Simulation summary

Formula & System & Theory & Remark & C_Q(⁶⁷Zn) [MHz] & EFG tensor asymmetry \\
\hline
a-InGaZnO4 cooled at a rate of 270 × 10¹² K/s & Zn atom (bonded to 4 O; to 3 O without the defect; 3.04 Å from the defect) at an O vacancy holding one H (charge -1; as H on metal; the missing O was bonded to 1 In, 1 Ga and 1 Zn; nearest metals Zn at 1.6 Å, In at 2.0 Å, Ga at 2.5 Å, Zn at 3.1 Å and Zn at 3.5 Å) & r2SCAN meta-GGA & such values missed their lab check; a learned potential made the glass; it may ionize in a larger cell; metals trap two of the electrons, and in HSE06 such forms are almost never as stable as charge +1; includes a lasting rearrangement of the glass & 15.3 & 0.82 \\